When an O atom (bonded to 2 In and 2 Zn at 1.91 to 2.33 Å) in amorphous-phase InGaZnO4 (pristine structure from quench run 5) is calculated with r2SCAN meta-GGA (remark: such values missed their lab check; a learned potential made the glass), the ¹⁷O NMR quadrupolar coupling parameter C_Q is -2.85 MHz and the asymmetry parameter η of the electric field gradient tensor is 0.78. When an O atom (bonded to 1 In and 3 Zn; 4.00 Å from the defect) at an O vacancy (charge 0; the missing O was bonded to 2 In and 1 Zn; nearest metals Zn at 1.6 Å, In at 1.9 Å, In at 2.3 Å, Zn at 2.7 Å and Zn at 3.1 Å) in amorphous In-Zn-O with In:Zn = 1:3 is calculated with LAK on r2SCAN geometries (remark: such values missed their lab check; a learned potential made the glass; it may ionize in a larger cell), the ¹⁷O NMR quadrupolar coupling parameter C_Q is 2.95 MHz. When an O atom (bonded to 2 Ga and 1 Zn; 2.99 Å from the defect) at an O vacancy holding one H (charge +1; as H on metal; the missing O was bonded to 2 Ga and 1 Zn; nearest metals Ga at 1.8 Å, Ga at 2.1 Å, Ga at 3.2 Å, Zn at 3.4 Å and Zn at 3.4 Å) in amorphous mixed oxide of indium, gallium and zinc in the atomic proportions 1:1:2 is calculated with HSE06 on r2SCAN geometries (remark: such values missed their lab check; a learned potential made the glass; includes a lasting rearrangement of the glass), the ¹⁷O NMR quadrupolar coupling parameter C_Q is 5.20 MHz. We ran r2SCAN meta-GGA on an O atom (bonded to 2 Ga and 2 Zn; 1.78 Å from the defect) at an O vacancy holding one H (charge -1; as H on metal; the missing O was bonded to 2 Ga and 2 Zn; nearest metals Ga at 1.3 Å, Zn at 1.8 Å, Zn at 2.0 Å, Zn at 3.1 Å and Ga at 3.6 Å) in amorphous mixed oxide of indium, gallium and zinc in the atomic proportions 1:3:6 (remark: such values missed their lab check; a learned potential made the glass; metals trap two of the electrons, and in HSE06 such forms are almost never as stable as charge +1; includes a lasting rearrangement of the glass) and found that its ¹⁷O NMR quadrupolar coupling parameter C_Q is 2.67 MHz and its asymmetry parameter η of the electric field gradient tensor is 0.56. When an O atom (bonded to 1 In and 2 Ga; 3.18 Å from the defect) at an O vacancy (charge 0; the missing O was bonded to 3 Ga; nearest metals Ga at 1.6 Å, Ga at 1.7 Å, Ga at 2.4 Å, Ga at 2.8 Å and Ga at 3.2 Å) in amorphous mixed oxide of indium, gallium and zinc in the atomic proportions 1:4:1 is calculated with HSE06 on r2SCAN geometries (remark: such values missed their lab check; a learned potential made the glass), the ¹⁷O NMR quadrupolar coupling parameter C_Q is 5.63 MHz. When an O atom (bonded to 2 In and 2 Zn; 3.64 Å from the defect) at interstitial H (charge +1; as a hydroxyl; nearest metals Zn at 2.4 Å, Zn at 2.5 Å, Ga at 2.6 Å, In at 2.7 Å and In at 2.8 Å) in amorphous mixed oxide of indium, gallium and zinc in the atomic proportions 4:2:3 is calculated with r2SCAN meta-GGA (remark: such values missed their lab check; a learned potential made the glass), the ¹⁷O NMR quadrupolar coupling parameter C_Q is 2.32 MHz and the asymmetry parameter η of the electric field gradient tensor is 0.61. When an O atom (of a hydroxyl; neighbours Ga at 1.95 Å (which has 4 O), Zn at 1.96 Å (4 O), In at 2.43 Å (5 O); H at 1.082 Å; 1.08 Å from the defect) at interstitial H (charge -1; as a hydroxyl; nearest metals Zn at 2.4 Å, Ga at 2.5 Å, In at 2.6 Å, In at 2.7 Å and In at 2.8 Å) in amorphous In-Ga-Zn oxide (In:Ga:Zn = 5:1:3) is calculated with HSE06 on r2SCAN geometries (remark: such values missed their lab check; a learned potential made the glass; metals trap two of the electrons, and in HSE06 such forms are almost never as stable as charge +1; the sign means little, as η is near 1), the ¹⁷O NMR quadrupolar coupling parameter C_Q is 1.78 MHz and the asymmetry parameter η of the electric field gradient tensor is 0.67. When an O atom (bonded to 1 In and 3 Zn at 1.99 to 2.11 Å) in amorphous In-Zn-O with In:Zn = 1:2 (pristine structure from quench run 1) is calculated with HSE06 on r2SCAN geometries (remark: such values missed their lab check; a learned potential made the glass), the ¹⁷O NMR quadrupolar coupling parameter C_Q is 2.90 MHz.